DFT (r2SCAN) gives ScNi₃BeGa (space group #160) a magnetic moment of 0.0 μB/atom. DFT (r2SCAN) predicts that Eu(NH₂)₂ (space group #141) has a magnetic moment of 1.0 μB/atom.